Calculated properties

formula	symmetry	theory	result	observed
Au2InSn	P4/mmm	PBEsol	ρ 12.60 g/cm^3; mean NN distance 2.986 angstrom; lattice parameter along the a axis 3.705 angstrom; unit cell dimension c 6.022 angstrom; ⟨dNN⟩ (In site, 10-fold coordination) 3.010 angstrom	-
CdZn2O3	I-4m2	r2SCAN	ρ 6.079 g/cm^3; mean NN distance 2.019 angstrom; lattice parameter along the a axis 3.326 angstrom; unit cell dimension c 14.38 angstrom; ⟨dNN⟩ (Cd site, 4-fold coordination) 2.195 angstrom	-
Ca2Au2Cu3	C2/m	r2SCAN	ρ 8.362 g/cm^3; mean NN distance 2.671 angstrom; lattice parameter along the a axis 10.04 angstrom; lattice parameter b 4.397 angstrom; unit cell dimension c 6.430 angstrom; cell angle beta (conventional cell) 111.6 °	-
Pb (lead)	I4/mmm	PBEsol	ρ 11.46 g/cm^3; mean NN distance 3.408 angstrom; lattice parameter along the a axis 4.121 angstrom; unit cell dimension c 3.536 angstrom; ⟨dNN⟩ (Pb site, 14-fold coordination) 3.630 angstrom	Pb (cubic close-packed, Fm-3m): density = 11.3 g/cm³